Formula & Space group & System & Functional & Remark & Result \\
\hline
MoRhCo2 & P3m1 & - & DFT-PBEsol & - & bulk elastic modulus 230 GPa \\
ytterbium ruthenium phosphide YbRu$_2$P$_2$ & I4/mmm & neutral antisite Ru on the Yb sublattice (RuYb), periodic cell with 25 atoms & optB88-vdW & - & density of states N(E) averaged over approximately E$_F$ ± 0.4 eV 0.409 states/eV per atom \\
SrMg$_2$Y intermetallic & P4/mmm & - & DFT (LDA) & - & calculated E$_{gap}$ 0.00 eV \\
2H-molybdenum diselenide & P6$_3$/mmc & substitutional Ge on the Mo site (GeMo), 1 out of 8 & HSE06+D3(BJ) & - & calculated HOMO-LUMO gap 0.149 eV \\
Zr$_2$TiGa$_2$ intermetallic & P4/mbm & (100) face, thickness t = 7.0 Å & BEEF-vdW & doubtful: it includes the strain energy of another functional's geometry & E$_{surf}$ 2.03 J m-2 \\
Ba$_2$Sr$_3$Ca$_4$ intermetallic & C2/m & - & DFT-r2SCAN & - & volume 52.3 Å^3/atom \\
Ti$_4$CrCN$_4$ & R$\bar{3}$m & neutral H in an interstitial position (H$_{\mathrm{i}}$), 40-atom cell, chemical potentials of the pure elements & DFT-PBEsol & - & E$_f$ 1.40 eV \\
rubidium sodium arsenide Rb$_2$NaAs & P6$_3$/mmc & (10$\bar{1}$0) face, thickness t = 9.3 Å & DFT-HSE06 & - & calculated E$_{gap}$ 0.27 eV \\